| compound | case | functional | remark | result |
|---|---|---|---|---|
| HCOO adsorbed on Ir(111) | - | RPBE//rev-vdW-DF2 | the same calculation in rev-vdW-DF2 missed its lab check | energy of formation from H2O(g), CH4(g) and H2(g) 2.03 eV |
| MoOCl2* → MoCl2* + O* on the Si-terminated (10-11) surface of hexagonal MoSi2 | - | rev-vdW-DF2 | this method puts whole depositions too far uphill; a bond is so stretched that an adsorbate may be little more than its pieces | energy of reaction with all species adsorbed separately 0.27 eV |
| InGaZnO4 in the amorphous phase | hydroxyl's H at interstitial H (charge +1) | HSE06 on r2SCAN geometries | such values missed their lab check, which had only other elements; a learned potential made the glass; some sites aren't minima in HSE06; some sites include a lasting rearrangement of the glass | average absolute value of C_Q(²H) across the 11 O–H sites whose O has 1 In and 2 Zn bonded neighbors 0.238 MHz |
| Sn at the Σ3 (111)[1-10] symmetric tilt grain boundary in bcc Mo | substituting for Mo, 1.45 solute atoms per nm² | PBEsol + Landauer transport | the same calculation in r2SCAN missed its lab check on pure metals' clean boundaries; may not be converged | increase in resistance-area product over the clean boundary 0.077 fΩ m²; area-specific resistance 0.849 fΩ m²; mean electron reflectivity 51.5 %; Landauer G/A 0.6069 ×10¹⁵ S/m² |
| gaseous Si(iPr)(NMe2)3 | - | PBE0-D3(BJ) | - | permanent dipole moment 0.46 D; HOMO level -5.72 eV; theoretical HOMO/LUMO gap, ΔEH-L 5.46 eV; ZPE 901.9 kJ mol⁻¹; entropy at 298 K and standard pressure 568 J/(mol K); harmonic frequency of the strongest IR band 2977 cm^-1 |
| [Cr(H2O)6]^3+ + NO3^- <=> [Cr(NO3)(H2O)5]^2+ + H2O (aqueous) | ligand, in any protonation state: nitrate | PBE0-D3(BJ)/SMD//B3LYP-D4 with no outer waters | the same calculation in ωB97M-V/SMD missed its lab check; the method's mean absolute error on like measurements is 8.8 log units | log K for binding at 25 °C 3.9 |
| the reaction RhO(hfac)* → Rh(hfac)* + O* on Rh(111) | hfac: hexafluoroacetylacetonate | r2SCAN+rVV10//rev-vdW-DF2 | the same calculation in rev-vdW-DF2 missed its lab check; the slab's lower magnetic state isn't used | activation barrier relative to the adsorbed reactant 0.55 eV |
| wurtzite AlN with Zn on 16.7% of the cation sites and Ta on 8.33% of the cation sites | stress-free, one quasi-random Al36Zn8Ta4N48 cell, uniform polarization reversal through the layered hexagonal structure | r2SCAN+rVV10 | not checked against measurements | polarization switching barrier 203.6 meV per formula unit; total energy change on polarization reversal with the dopant configuration frozen 2.5 meV per formula unit; half the switched polarization along c 131.1 μC/cm2 |
| amorphous InGaZnO_x (In/Ga/Zn molar ratio 5/1/6) | O atom (bonded to 4 In; 2.61 Å from the defect) at an O vacancy holding two H (charge 0; as two H on metals; the missing O was bonded to 3 In; nearest metals In at 2.0 Å, In at 2.4 Å, In at 2.5 Å, In at 2.6 Å and In at 3.1 Å) | r²SCAN | not checked against measurements; a learned potential made the glass; includes a lasting rearrangement of the glass; with the core hole its sign may differ | initial-state ΔBE(O 1s) vs. the O mean in the defect-free film 0.15 eV; initial-state contribution to the O 1s binding energy shift, referenced to the same atom with no defect present 0.14 eV |
| 5-layer stack of WS2 in AbA BcB CbC AcA CaC stacking | stacking sequence read from the bottom up, capital letters denote anions | HSE06 on r2SCAN+rVV10 geometries | not checked against measurements | theoretical bandgap 1.69 eV |
| bare (0001) β-Si3N4 | surface Si atom (bonded to 3 N, and to Cl of the adsorbate; 0.2 Å below the adsorbate-free surface's top heavy atom) beside the adsorbed product of the step HfCl3* → HfCl2* + Cl* (earlier: HfCl4 dissociates at its bond to Cl), at a coverage of 0.67/nm² | r2SCAN+rVV10 | the surface is metastable, as it has a lower form; the product may have lower forms | shortest Si–N bond length 1.63 Å; maximum bond distance r_max(Si–N) 1.79 Å; Si(surface)-Cl(adsorbate) bond distance 2.05 Å |
| amorphous InGaZnO_x (In/Ga/Zn molar ratio 1/3/6) | Zn atom (bonded to 4 O at 1.86 to 2.46 Å), pristine, quenched model 4 | r2SCAN with semicore states | such values missed their lab check; a learned potential made the glass | ⁶⁷Zn NMR quadrupolar coupling parameter C_Q -41.2 MHz |
| cation-deficient wurtzite AlN with 2.08% of cation sites vacant to compensate O on 6.25% of anion sites | variable-cell relaxation to zero stress, Al47N45O3 supercell | r²SCAN | - | basal-plane static dielectric constant at fixed strain 7.57; static dielectric tensor component ε33 at fixed strain 9.23 |
| isolated neutral Co–Pt diatomic system | lowest-energy state found, ratio of the interatomic potential to the unscreened nuclear repulsion | scalar-relativistic r2SCAN | not checked against measurements; r2SCAN's free Co atom has a configuration that isn't the lowest in CCSD(T); lacks spin-orbit coupling, which matters here | V(r)/[Z₁Z₂e²/(4πε₀r)] at a separation of 1.6 Å 0.000248; V(r)/[Z₁Z₂e²/(4πε₀r)] at a separation of 1.8 Å -5.18e-05; V(r)/[Z₁Z₂e²/(4πε₀r)] at a separation of 2 Å -0.000195 |
| amorphous Al2O3 with 7.2 OH per nm² | inhibitor layer of 1,2-ethanedithiol (bound by ethanedithiol + OH* → C2H5S2* + H2O), 1.11 nm² cell | HSE06-D3(BJ)//r2SCAN+rVV10 | r2SCAN+rVV10 missed its lab check on layers' densities and losses; one patch of a glass that a learned potential made; the full layer is unfavourable at 200 °C and 100 Pa; the slab has a lower form | reaction energy per additional molecule on increasing the coverage from 1.8 to 2.7 nm⁻² -0.04 eV; reaction energy per additional molecule on increasing the coverage from 2.7 to 3.6 nm⁻² 0.29 eV |
| F⁻-induced scission of the Si-Cl bond of the halogen-etched Si model cluster Si(SiH3)3-Cl in water | 1 M etchant, 2 more waters treated explicitly, associative channel | ωB97M-V/SMD//B3LYP-D4 | this method missed its lab check; rough, as its top isn't a saddle | Δ‡G at 25 °C (greatest increase from the reactants or any preceding local minimum) 43.0 kJ mol⁻¹; lg(k/s⁻¹) per bond from Eyring theory at 25 °C and c(etchant) = 1 mol/L 5.3 |
| amorphous InGaZnO_x (In/Ga/Zn molar ratio 3/1/2) | H atom (neighbours Ga at 1.60 Å (which has 3 O), In at 2.18 Å (4 O); nearest O at 2.56 and 2.65 Å) at an O vacancy holding one H (charge +1; as H on metal; the missing O was bonded to 2 In and 1 Ga; nearest metals Ga at 1.8 Å, In at 2.2 Å, In at 2.4 Å, Ga at 3.4 Å and Zn at 3.5 Å) | LAK on r2SCAN geometries | such values missed their lab check, which had only other elements; a learned potential made the glass | ²H quadrupole coupling constant C_Q 0.076 MHz; asymmetry ηQ of the quadrupole coupling tensor 0.23 |
| aqueous N2H6²⁺ | singlet, protonated at amine N ×2; ligand, in any protonation state: hydrazine | B3LYP-D4/C-PCM with no outer waters | - | highest harmonic vibrational frequency 3409 cm^-1 |
| 1L-SnS2 on polar 1L-Ga2S3 (α-In2Se3 type) | 1×1/1×1 stack, matching strain applied to the polar layer, its 6-fold side facing SnS2 and its polarization P pointing away | optB86b-vdW | not checked against measurements | valence band discontinuity (Ev of SnS2 minus Ev of the polar layer) 0.157 eV; valence band edge Ev of SnS2 referenced to the vacuum level beneath the polar layer -5.514 eV; conduction band offset of SnS2 relative to the polar layer 0.082 eV; conduction band edge Ec of SnS2 with respect to the vacuum level beneath the polar layer -3.990 eV |
| dried non-crystalline SiO2 with strained, surface-exposed Si and free OH at an areal density of 1.4 nm⁻² | C atom (in C7H6O; bonded to 3 C) of reacted benzaldehyde (inserted into a surface Si-O bond), at a coverage of 0.69/nm² | HSE06 ΔSCF on r2SCAN+rVV10 geometries | its lab check passed, but had no case like this; one small patch, and a learned potential made the glass; the surface is metastable, as it has a lower form; other products may be lower | C 1s binding energy (referenced to the vacuum level of the adsorbate-free surface, calibrated to one measured line) 289.99 eV |
| the gas-phase reaction CH3CH(CH3)NHCCH → CH3CHCH2 + CHCNH2 | - | r2SCAN-D4//PBE0-D3(BJ) | not checked against measurements | 298 K enthalpy of reaction 82.5 kJ mol⁻¹ |
| (01-12) facet of InF3 | reaction In(NMe2)2* + F* → In vacancy + InF(NMe2)2(g) at a top In atom (originally bonded to 6 F), surface unit cell of 1.17 nm² | r2SCAN+rVV10 | not checked against measurements | energy cost of releasing the etch product from the surface into the gas phase 4.92 eV |
| the gas-phase reaction SeH(NiPr2) → Se + HNiPr2 | - | transition-state theory on CCSD(T)//PBE0-D3(BJ) | not checked against measurements; the products need a change of spin | log10 of the first-order rate coefficient at the high-pressure limit, in s⁻¹, at 200 °C -1.3; log10 of the first-order rate coefficient at the high-pressure limit, in s⁻¹, at 300 °C 1.2; log10 of the first-order rate coefficient at the high-pressure limit, in s⁻¹, at 400 °C 3.0 |
| gas-phase electron-impact dissociative ionization RhH2Cl + e⁻ → RhHCl⁺ (rearranged) + H + 2e⁻ | - | CCSD(T)//ωB97X-D3(BJ) | not checked against measurements; a species has a lower, rearranged form | thermochemical threshold Eth(0 K) 10.89 eV |
| Si(100)-(2×1) with coadsorbed NH2 and H (one pair per dimer, all NH2 along one edge of the dimer row) | band of the Hf-Cl stretch of Cl bonded to Hf (mixed with the motion of the slab's own bonds; the higher in wavenumber of 2 such; one mode per cell) at the reacting site after the step N-H* + HfCl4 → N-HfCl3* + HCl, 1.2 nm² supercell | GGA-PBEsol | not checked against measurements; the product may have lower forms; less sure, as it couples to atoms that were held | absolute IR intensity A per cell (E-field perpendicular to the surface) 33 km/mol |
| amorphous ternary oxide containing gallium and zinc in a mole ratio of 2 to 1 | O atom (bonded to 2 Ga and 1 Zn; 2.49 Å from the defect) at an O vacancy holding two H (charge 0; as two H on metals; the missing O was bonded to 3 Ga; nearest metals Ga at 1.9 Å, Ga at 2.0 Å, Ga at 2.4 Å, Ga at 3.3 Å and Ga at 3.4 Å) | HSE06 on r2SCAN geometries | such values missed their lab check; a learned potential made the glass | ¹⁷O quadrupole coupling C_Q (eQV_zz/h) 5.98 MHz |
| the reaction RuCl4* + AlH3* → AlH3Cl* + RuCl3* on Al-terminated RuAl(100) | - | harmonic transition-state theory on RPBE//rev-vdW-DF2 | - | common logarithm of the rate constant of the forward reaction in s⁻¹ per site, at 200 °C and unit coverages 4.8; common logarithm of the rate constant of the forward reaction in s⁻¹ per site, at 300 °C and unit coverages 6.2; common logarithm of the rate constant of the forward reaction in s⁻¹ per site, at 400 °C and unit coverages 7.3 |
| pristine W(110) | ordered monolayer of the carboxylic acid C12H24O2 (R-COOH → RCOO* + ½ H2, R = undecyl), 4.72 molecules/nm², 1 per cell | rev-vdW-DF2 | not checked against measurements | reaction energy per molecule relative to the uncoated surface and gas-phase molecules (negative = favorable) -3.01 eV; monolayer formation energy per unit area from the uncoated surface and the gas (negative if favourable) -14.2 eV/nm²; work function Φ of the uncoated substrate 5.07 eV |
| SiO2 on Si(001) | Si atom (bonded to 1 F at 1.57 Å and 3 O at 1.60 Å; bonded to the added F; 3.7 Å into the amorphous SiO2 from the interface) at an O dangling bond (backed by one Si) with F in place of the O (charge 0; 3.9 Å into the amorphous SiO2 from the interface) in a stack | HSE | one small model of the interface | IAO partial charge on Si in the ground state 1.92 e |
| isolated neutral C–P diatomic system | ΔE = E_pair − ΣE_atom, lowest electronic state identified | scalar-relativistic MP2 | not checked against measurements | two-body interaction energy at 0.3 Å separation 971.4 eV; two-body interaction energy at 0.35 Å separation 673.5 eV; two-body interaction energy at 0.4 Å separation 477.6 eV; two-body interaction energy at 0.45 Å separation 346.6 eV; two-body interaction energy at 0.5 Å separation 257.6 eV; two-body interaction energy at 0.6 Å separation 152.1 eV |
| clean (100) surface of TiN | reaction [C2H5O]* + HfCl4 → Cl* + [C2H5O]HfCl3 at a full inhibitor layer of ethanol (bound by EtOH → C2H5O* + ½ H2; 6.7 per nm²), lateral cell area 1.78 nm², under 10 Pa of gas | transition-state theory on optB88-vdW//r2SCAN+rVV10 | not checked against measurements; from a constrained structure, not a true saddle; in the adsorbed product the ligand only bridges to the surface; the constraint may raise the top; with estimated vibrations | log10 of the net rate per site in s⁻¹ at 150 °C, ignoring competing reactions -17.7; log10 of the net rate per site in s⁻¹ at 250 °C, ignoring competing reactions -14.4; log10 of the net rate per site in s⁻¹ at 350 °C, ignoring competing reactions -12.0 |
| gas-phase reaction e + SiH3Br → SiH3 + Br⁺ + 2e | - | ωB97M-V//ωB97X-D3(BJ) | not checked against measurements | thermochemical threshold Eth(0 K) 15.61 eV |